Computed values

Task: estimate the HSE06 result for maleevite (BaSi2B2O8).
Answer: free path beyond which half of the heat is carried at 300 K by the Boltzmann equation in HSE06 30.5 nm and share of the heat-carrying phonons' scattering that is by four-phonon collisions at 300 K by the Boltzmann equation in HSE06 7.3 %

Q: What does r2SCAN+rVV10 give for Sn3Te4 in R-3m, no. 166?
A: The free path beyond which half of the heat is carried at 300 K by the Boltzmann equation in r2SCAN is 18.4 nm and the share of the heat-carrying phonons' scattering that is by four-phonon collisions at 300 K by the Boltzmann equation in r2SCAN is 8.0 %.

Task: estimate the G0W0@HSE06 result for AgO in P21/c (start: HSE06).
Answer: least direct gap by G0W0 from HSE06 1.24 eV and excess of the least direct gap over the band gap by G0W0 from HSE06 0.26 eV

Q: What does r²SCAN give for the Fe8Al2Si(51-1) surface in C2/m, no. 12?
A: The surface energy is 2.1 J/m².

Task: estimate the HSE06 result for lead selenide in Cmcm, no. 63.
Answer: calculated band gap 1.2 eV
In the lab, PbSe (phase not stated) shows a band gap of 0.26 eV (300 K, thermal band gap).

Task: estimate the r2SCAN+rVV10 result for DyHCl2 in P6_3/mmc, no. 194.
Answer: density 5.04 g/cm³ and energy above competing phases -41 meV/atom

Q: What does Boltzmann equation in r2SCAN give for Cs3BS3 in P2_1/c, no. 14?
A: The share of the lattice thermal conductivity that is tunnelling between modes at 300 K by the Boltzmann equation in r2SCAN is 42.53 %, the ratio of the best direction's lattice thermal conductivity to the worst's at 300 K by the Boltzmann equation in r2SCAN is 1.39, the lattice thermal conductivity in its worst direction at 300 K by the Boltzmann equation in r2SCAN is 0.28 W/(m K), the mean width of the phonons, as a share of their frequency, at 300 K by the Boltzmann equation in r2SCAN is 7.51 % and the mean lattice thermal conductivity in r2SCAN at 300 K is 0.338 W/(m K).

Task: estimate the Boltzmann equation in r2SCAN+rVV10 result for Ge2S3 in C2/m, no. 12 (temperature: 300).
Answer: mean lattice thermal conductivity at 300 K by the Boltzmann equation in r2SCAN 1.92 W/(m K), lattice thermal conductivity in its worst direction at 300 K by the Boltzmann equation in r2SCAN 0.70 W/(m K), ratio of the lattice thermal conductivity in r2SCAN with dispersion forces at 300 K in the best direction to that in the worst 4.05, mean width of the phonons, as a share of their frequency, in r2SCAN with dispersion forces at 300 K 1.6 % and share of the lattice thermal conductivity that is tunnelling between modes at 300 K by the Boltzmann equation in r2SCAN 6.48 %